formula & symmetry & system & theory & remark & total energy with respect to the C2 configuration with 50% unlike-atom pairs [meV/atom] \\
\hline
ZnAl2P2I2 & P1 & - & WC & doubtful: it includes the strain energy of another functional's geometry & 9.507 \\
TaNb3N4 & C2 & C2 ordered phase, 44% dissimilar pairs & DFT (PBE) & doubtful: it includes the strain energy of another functional's geometry & -0.752 \\
Mg2Cd2ZnHgTe6 & P1 & C2 ordered phase, 75% dissimilar pairs & DFT-LDA & - & 0.830 \\
In3PAs2 & Imm2 & - & GFN1-xTB (tight binding) & - & -0.806 \\